| compound | system | method | remark | thermodynamic threshold energy at 0 K [eV] |
|---|---|---|---|---|
| ion-pair production in the gas phase (e + C2F5Br → CF2Br⁺ + CF3⁻ + e) | parent molecule: bromopentafluoroethane | r²SCAN-D4//ωB97X-D3(BJ) | not checked against measurements | 10.49 |
| gas-phase dissociative ionization e⁻ + PCl2(OiPr) → PCl2 + OiPr⁺ (rearranged) + 2 e⁻ | - | r²SCAN-D4//ωB97X-D3(BJ) | not checked against measurements | 9.24 |
| gas-phase dissociative ionization e⁻ + Zr(OMe)3(SMe) → Zr(OMe)2(SMe)⁺ + OCH3 + 2 e⁻ | - | B2GP-PLYP-D3(BJ)//ωB97X-D3(BJ) | not checked against measurements | 10.95 |
| gas-phase ion-pair formation e⁻ + SiH(NEt2)2 → SiH(NEt2)⁻ + NEt2⁺ (rearranged) + e⁻ | - | ωB97M-V//ωB97X-D3(BJ) | not checked against measurements | 7.13 |
| polar dissociation of an isolated YCl3(NH3) molecule to YCl3⁻ and NH3⁺ by electron impact | - | B2GP-PLYP-D3(BJ)//ωB97X-D3(BJ) | not checked against measurements | 10.04 |
| gas-phase dissociative ionization e⁻ + BMe3(PH3) → BMe2(PH3) + CH3⁺ + 2 e⁻ | - | B2GP-PLYP-D3(BJ)//ωB97X-D3(BJ) | not checked against measurements | 13.26 |
| reaction ScH2(NH2)(g) + e⁻ → ScH(NH2)(g) + H⁻(g) | - | r²SCAN-D4//ωB97X-D3(BJ) | not checked against measurements | 2.38 |
| gas-phase dissociative electron attachment e⁻ + TeMe → Te + CH3⁻ | - | ωB97M-V//ωB97X-D3(BJ) | not checked against measurements | 2.21 |
| THF-loss channel leading to SiF4⁻ in gas-phase DEA to SiF4·THF | thf: tetrahydrofuran | ωB97M-V//ωB97X-D3(BJ) | not checked against measurements | 0.64 |
| gas-phase dissociative electron attachment e⁻ + TaEtCl → TaEt⁻ + Cl | - | PBE0-D3(BJ)//ωB97X-D3(BJ) | not checked against measurements; a ground state's spin is unsure | 4.60 |
| gas-phase electron-impact reaction e + Sn(O2CH) → Sn + O2CH⁺ + 2e with rearrangement of the cation | - | CCSD(T)//ωB97X-D3(BJ) | not checked against measurements; an atom's spin-orbit lowering may be too small | 11.63 |
| electron-impact cracking of Si(GeH3)Cl3 gas to SiCl3⁺ + GeH3 + 2e⁻ | - | CCSD(T)//ωB97X-D3(BJ) | not checked against measurements | 11.03 |
| the gas-phase dissociative electron attachment e⁻ + Mo(O)MeCl → MoOCl⁻ + CH3 | - | PBE0-D3(BJ)//ωB97X-D3(BJ) | not checked against measurements; a ground state's spin is unsure | 1.47 |
| gas-phase dissociative ionization e⁻ + TiCl(NMe2) → TiCl⁺ + NMe2 + 2 e⁻ | - | ωB97M-V//ωB97X-D3(BJ) | not checked against measurements; unsure, as CCSD(T) disagrees | 10.41 |
| reaction OsO2F2(g) + e⁻ → OsOF2(g) + O⁻(g) | - | r²SCAN-D4//ωB97X-D3(BJ) | not checked against measurements | 3.69 |
| dissociative electron ionisation of an isolated C2H3Cl molecule giving neutral C2H3, Cl⁺ and 2 outgoing electrons | parent molecule: chloroethylene | r²SCAN-D4//ωB97X-D3(BJ) | - | 16.94 |
| electron-impact cracking of SnH3(NH2) gas to SnH3⁺ + NH2 + 2e⁻ | - | ωB97M-V//ωB97X-D3(BJ) | not checked against measurements | 10.68 |
| dissociative electron ionisation of an isolated SiFCl2I molecule giving neutral SiCl2I, F⁺ and 2 outgoing electrons | - | CCSD(T)//ωB97X-D3(BJ) | not checked against measurements | 23.82 |
| the gas-phase dissociative electron attachment e⁻ + NSi2H6 → SiH3N⁻ + SiH3 | parent molecule: disilylaminyl radical | B2GP-PLYP-D3(BJ)//ωB97X-D3(BJ) | not checked against measurements | 2.49 |
| gas-phase dissociative electron attachment e⁻ + Nb(NtBu)H → NbH⁻ + NtBu | - | CCSD(T)//ωB97X-D3(BJ) | not checked against measurements; some of this molecule's thresholds have a large triples correction; a ground state's spin is unsure | 4.86 |
| the gas-phase ion-pair formation e⁻ + SbH2(SiH3) → SbH2⁻ + SiH3⁺ + e⁻ | - | B2GP-PLYP-D3(BJ)//ωB97X-D3(BJ) | not checked against measurements | 9.21 |
| gas-phase ion-pair formation e⁻ + SiCl3(NMe2) → SiCl2(NMe2)⁺ + Cl⁻ + e⁻ | - | ωB97M-V//ωB97X-D3(BJ) | not checked against measurements | 7.77 |
| the gas-phase dissociative electron attachment e⁻ + CrOCl2 → CrCl2⁻ + O | - | PBE0-D3(BJ)//ωB97X-D3(BJ) | not checked against measurements | 1.87 |
| gas-phase dissociative electron attachment e⁻ + Al(iPr) → Al⁻ + iPr | - | r²SCAN-D4//ωB97X-D3(BJ) | not checked against measurements | 1.67 |
| gas-phase ion-pair formation e⁻ + TiCpCl3 → TiCpCl2⁺ + Cl⁻ + e⁻ | - | PBE0-D3(BJ)//ωB97X-D3(BJ) | not checked against measurements | 7.76 |
| dissociative attachment of a free electron to PHBr2 (gas phase, products PBr2⁻ and H) | - | r²SCAN-D4//ωB97X-D3(BJ) | not checked against measurements | 1.26 |
| gas-phase ion-pair formation e⁻ + ZnEtF → ZnEt⁺ + F⁻ + e⁻ | - | B2GP-PLYP-D3(BJ)//ωB97X-D3(BJ) | not checked against measurements | 9.02 |
| the gas-phase ion-pair formation e⁻ + CH2=CMeCOOMe → CH3OCO⁻ + CH3CCH2⁺ + e⁻ | parent molecule: methyl methacrylate | PBE0-D3(BJ)//ωB97X-D3(BJ) | not checked against measurements | 10.63 |
| gas-phase dissociative electron attachment e⁻ + ZnMe(OtBu) → ZnMe⁻ + OtBu | - | ωB97M-V//ωB97X-D3(BJ) | not checked against measurements | 3.02 |
| gas-phase ion-pair formation e⁻ + ZrCl(OMe) → Zr(OMe)⁺ + Cl⁻ + e⁻ | - | B2GP-PLYP-D3(BJ)//ωB97X-D3(BJ) | not checked against measurements; a ground state's spin is unsure | 7.58 |
| the gas-phase dissociative electron attachment e⁻ + HfHCl → HfCl⁻ + H | - | r²SCAN-D4//ωB97X-D3(BJ) | not checked against measurements | 2.42 |
| the gas-phase dissociative ionization e⁻ + GaClBr → GaBr⁺ + Cl + 2 e⁻ | - | B2GP-PLYP-D3(BJ)//ωB97X-D3(BJ) | not checked against measurements | 11.60 |